Calculations on Si–Si hydrolysis of Si(SiH3)2(OH)-SiH3 (silicon cluster model, aqueous, H3PO4-assisted) (3 further explicit waters, etchant at 1 mol/L, direct path with no adduct) with ωB97M-V/SMD//B3LYP-D4 (remark: this method missed its lab check) yield a Gibbs free energy barrier at 25 °C (largest rise from the reactants or any preceding minimum) of 124.7 kJ mol⁻¹, a log₁₀(k_TST/s⁻¹) per bond (25 °C, [etchant] = 1 M) of -9.0 and a log10 of the bimolecular Eyring rate constant per bond (L mol⁻¹ s⁻¹, 25 °C, dilute limit) of -9.0.
Calculations on H2O2-induced Ge–Ge bond oxidation in a GeH(GeH3)F-GeH3 cluster modeling elemental Ge under aqueous conditions (3 further explicit waters, etchant at 1 mol/L, an alternative to the lowest path found, one-step oxidation) with r2SCAN-D4/SMD//B3LYP-D4 (remark: this method missed its lab check; ωB97M-V's barriers for Ge and SiGe are far above those from measured etch rates) yield a Gibbs free energy barrier at 25 °C (largest rise from the reactants or any preceding minimum) of 93.1 kJ mol⁻¹.
Calculations on the breaking of the Si–H bond in SiH3-H by aqueous OH⁻ (3 further explicit waters, etchant at 1 mol/L, associative path) with DLPNO-CCSD(T)/CBS//B3LYP-D4 plus ωB97M-V/SMD solvation (remark: this method missed its lab check) yield a Gibbs free energy barrier at 25 °C (largest rise from the reactants or any preceding minimum) of 73.6 kJ mol⁻¹ and a log₁₀(k_TST/s⁻¹) per bond (25 °C, [etchant] = 1 M) of -0.1.
Calculations on the wet-etch step in which F⁻(aq) cleaves the Si-Si bond of Si(SiH3)(SnH3)(OH)-SiH3 (cluster model of SiGeSn) (3 further explicit waters, etchant at 1 mol/L, associative path) with r2SCAN-D4/SMD//B3LYP-D4 (remark: this method missed its lab check) yield a Gibbs free energy barrier at 25 °C (largest rise from the reactants or any preceding minimum) of 74.5 kJ mol⁻¹ and a log₁₀(k_TST/s⁻¹) per bond (25 °C, [etchant] = 1 M) of -0.3.
With PBE0-D3(BJ)/SMD//B3LYP-D4, we obtain for aqueous Si-O scission with HF as the etching species (Si(OH)2F-OSiH3 cluster for SiO2) (no further explicit waters, etchant at 1 mol/L, associative path) (remark: this method missed its lab check) a Gibbs free energy barrier at 25 °C (largest rise from the reactants or any preceding minimum) of 92.6 kJ mol⁻¹ and a log₁₀(k_TST/s⁻¹) per bond (25 °C, [etchant] = 1 M) of -3.4.
With PBE0-D3(BJ)/SMD//B3LYP-D4, we obtain for the aqueous cleavage of the Si-Cl bond of SiH3-Cl by OH⁻ (3 further explicit waters, etchant at 1 mol/L, direct path with no adduct) (remark: this method missed its lab check; rough, as its top isn't a saddle) a Gibbs free energy barrier at 25 °C (largest rise from the reactants or any preceding minimum) of 32.6 kJ mol⁻¹ and a log₁₀(k_TST/s⁻¹) per bond (25 °C, [etchant] = 1 M) of 7.1.
With LC-ωPBE-D3(BJ)/SMD//B3LYP-D4, we obtain for neutral hydrolysis of the Si–N bond in SiH(NH2)2-NHSiH3 (a cluster model of H-rich nitride or polysilazane) in aqueous solution (3 further explicit waters, in pure water, associative path) (remark: this method missed its lab check; ωB97M-V's Si-N barriers are far below those from measured etch rates) a Gibbs free energy barrier at 25 °C (largest rise from the reactants or any preceding minimum) of 70.8 kJ mol⁻¹ and a log₁₀(k_TST/s⁻¹) per bond (pure H₂O, 25 °C) of 0.4.
Calculations on the Si(NH2)2F-NHSiH3 + H2O reaction in aqueous solution (Si–N cleavage, silicon nitride cluster model) (2 further explicit waters, in pure water, associative path) with ωB97M-V/C-PCM//B3LYP-D4 (remark: this method missed its lab check; ωB97M-V's Si-N barriers are far below those from measured etch rates) yield a Gibbs free energy barrier at 25 °C (largest rise from the reactants or any preceding minimum) of 69.2 kJ mol⁻¹ and a log₁₀(k_TST/s⁻¹) per bond (pure H₂O, 25 °C) of 0.7.